[RPBE//r2SCAN+rVV10] hydroxylated (0001) surface of α-Al₂O₃ (15.3 bridging OH per nm²) after OH-to-Cl exchange of 0.7 per nm², reaction OH(surface) + HCl(g) → Cl(surface) + H2O(g), surface area of 1.37 nm² per cell (remark: not checked against measurements): average ΔE of reaction over the coverage range from zero to the present coverage = 0.35 eV
[rev-vdW-DF2//r2SCAN+rVV10] initially bare monoclinic HfO2(-111), after replacing 6.9 O per nm² by S, reaction O(surface) + H2S(g) → S(surface) + H2O(g), 1.31 nm² cell (remark: not checked against measurements; a rebuilt layer, which a real surface needn't reach): average ΔE of reaction over the coverage range from zero to the present coverage = 0.31 eV, mean reaction energy between 5.3 nm⁻² and this coverage = 0.70 eV
[r2SCAN+rVV10] initially bare Cu(111), after adsorbing 4.6 F per nm², reaction HF(g) → F(surface) + 1/2 H2(g), 0.66 nm² cell (remark: this method missed its lab check): average ΔE of reaction over the coverage range from zero to the present coverage = -0.37 eV
[RPBE//r2SCAN+rVV10] chlorine-modified β-Si₃N₄(10-10), obtained from the clean surface by replacing 0.8 N/nm² with 3 Cl apiece, reaction N(surface) + 3/2 Cl2(g) → 3 Cl(surface) + 1/2 N2(g), surface area of 1.32 nm² per cell (remark: not checked against measurements; a rebuilt layer, which a real surface needn't reach): average ΔE of reaction over the coverage range from zero to the present coverage = -8.98 eV
[rev-vdW-DF2//r2SCAN+rVV10] Al(100) surface carrying 6.3 adsorbed fluorine atoms per nm², with no termination before adsorption, reaction F(g) → F(surface), surface area of 1.27 nm² per cell (remark: r2SCAN+rVV10 missed its lab check; a rebuilt layer, which a real surface needn't reach): average ΔE of reaction over the coverage range from zero to the present coverage = -5.70 eV
[RPBE//r2SCAN+rVV10] H-capped Si(100)-(2×1) dimer surface, one H per dimer atom, after Br substitution of 6.8 H per square nanometre, reaction H(surface) + 1/2 Br2(g) → Br(surface) + 1/2 H2(g), surface area of 1.18 nm² per cell (remark: r2SCAN+rVV10 missed its lab check on metals): average ΔE of reaction over the coverage range from zero to the present coverage = -1.03 eV
[HSE06//r2SCAN+rVV10] F-substituted, initially bare wurtzite ZnO(10-10) (4.5 O nm⁻² removed, 2 F added per O removed), reaction O(surface) + 2 HF(g) → 2 F(surface) + H2O(g), surface area of 1.34 nm² per cell (remark: not checked against measurements): average ΔE of reaction over the coverage range from zero to the present coverage = -1.44 eV, mean reaction energy between 3.0 nm⁻² and this coverage = -1.20 eV
[r2SCAN+rVV10] siloxane-bridged (0001) surface of α-quartz SiO₂, initially bare, after substitution of 2 Cl for each of 0.7 O atoms per nm², reaction O(surface) + 2 HCl(g) → 2 Cl(surface) + H2O(g), surface area of 1.44 nm² per cell (remark: not checked against measurements): average ΔE of reaction over the coverage range from zero to the present coverage = 0.29 eV
[rev-vdW-DF2//r2SCAN+rVV10] initially bare Ir(111), after adsorbing 3.9 H per nm², reaction H(g) → H(surface), 0.76 nm² cell (remark: r2SCAN+rVV10 missed its lab check): average ΔE of reaction over the coverage range from zero to the present coverage = -2.94 eV
[HSE06//r2SCAN+rVV10] initially bare monoclinic ZrO2(-111), after replacing 6.8 O per nm² by S, reaction O(surface) + H2S(g) → S(surface) + H2O(g), 1.33 nm² cell (remark: not checked against measurements): average ΔE of reaction over the coverage range from zero to the present coverage = 0.21 eV, mean reaction energy between 5.3 nm⁻² and this coverage = 0.73 eV
[rev-vdW-DF2//r2SCAN+rVV10] initially bare Si0.5Ge0.5(100), with buckled dimers (p(2×2)), after adsorbing 9.8 F per nm², reaction 1/2 F2(g) → F(surface), surface area of 1.23 nm² per cell (remark: r2SCAN+rVV10 missed its lab check on metals; a rebuilt layer, which a real surface needn't reach; one random arrangement of the alloy): average ΔE of reaction over the coverage range from zero to the present coverage = -4.26 eV, mean reaction energy between 8.2 nm⁻² and this coverage = -4.18 eV
[r2SCAN+rVV10] initially bare Ru(0001), after adsorbing 11.9 O per nm², reaction 1/2 O2(g) → O(surface), 0.76 nm² cell (remark: this method missed its lab check): average ΔE of reaction over the coverage range from zero to the present coverage = -2.69 eV, mean reaction energy between 7.9 nm⁻² and this coverage = -2.21 eV
[rev-vdW-DF2//r2SCAN+rVV10] initially bare NiSi(010), in the setting Pnma, whose b is the shortest axis, after adsorbing 14.2 F per nm², reaction F(g) → F(surface), 1.13 nm² cell (remark: not checked against measurements; a rebuilt layer, which a real surface needn't reach; the starting surface has a lower form): average ΔE of reaction over the coverage range from zero to the present coverage = -5.12 eV
[RPBE//r2SCAN+rVV10] TiN(100) slab, initially bare, with Br surface coverage of 16.8 atoms per square nanometre, reaction Br(g) → Br(surface), surface area of 0.71 nm² per cell (remark: not checked against measurements; a rebuilt layer, which a real surface needn't reach; the slab may be too thin): average ΔE of reaction over the coverage range from zero to the present coverage = -1.75 eV
[RPBE//r2SCAN+rVV10] RuAl(110) slab, initially bare, with S surface coverage of 4.0 atoms per square nanometre, reaction S(g) → S(surface), surface area of 1.00 nm² per cell (remark: r2SCAN+rVV10 missed its lab check; r2SCAN+rVV10's magnetism here may be an artefact): average ΔE of reaction over the coverage range from zero to the present coverage = -4.85 eV
[HSE06//r2SCAN+rVV10] InP(110) slab, initially bare, with Cl surface coverage of 12.2 atoms per square nanometre, reaction HCl(g) → Cl(surface) + 1/2 H2(g), surface area of 1.47 nm² per cell (remark: r2SCAN+rVV10 missed its lab check on metals; a rebuilt layer, which a real surface needn't reach): average ΔE of reaction over the coverage range from zero to the present coverage = -0.49 eV
[rev-vdW-DF2//r2SCAN+rVV10] Mo(110) surface carrying 28.6 adsorbed fluorine atoms per nm², with no termination before adsorption, reaction F(g) → F(surface), surface area of 0.84 nm² per cell (remark: r2SCAN+rVV10 missed its lab check; a rebuilt layer, which a real surface needn't reach): average ΔE of reaction over the coverage range from zero to the present coverage = -4.58 eV
[r2SCAN+rVV10] pristine rutile TiO₂(110) after adsorption of 5.2 HCl/nm², reaction HCl(g) → HCl(surface, split or whole), surface area of 1.15 nm² per cell (remark: not checked against measurements; a rebuilt layer, which a real surface needn't reach; sensitive to the slab's thickness): average ΔE of reaction over the coverage range from zero to the present coverage = -1.21 eV, mean reaction energy between 3.5 nm⁻² and this coverage = -0.95 eV
[HSE06//r2SCAN+rVV10] 2D MoS₂ (one monolayer thick) after uptake of 2.9 Cl atoms per nm², reaction HCl(g) → Cl(surface) + 1/2 H2(g), surface area of 1.40 nm² per cell (remark: not checked against measurements; a rebuilt layer, which a real surface needn't reach; this coverage is unstable against its neighbours, or a lower structure was missed): average ΔE of reaction over the coverage range from zero to the present coverage = 1.78 eV
[r2SCAN+rVV10] rearranged form of fluorinated β-Ga2O3(010), with terminal F and bridging F, after replacing 4.4 O per nm² by 2 F each, reaction O(surface) + F2(g) → 2 F(surface) + 1/2 O2(g), surface area of 1.37 nm² per cell (remark: not checked against measurements; a rebuilt layer, which a real surface needn't reach): average ΔE of reaction over the coverage range from zero to the present coverage = -4.19 eV